formula; space group; case; method; electronic DOS in a window of about ±0.4 eV centered on the Fermi energy [states/eV per atom]; spin polarization ratio near the Fermi energy [%]; net magnetic moment of the simulation cell (spin only) [Bohr magnetons]; maximum site-projected spin moment [Bohr magnetons]
CoNi4Cu3; P2/m; neutral Cu-on-Co antisite, 32-site supercell; r²SCAN; 0.971; -57.08; 13.52; 2.050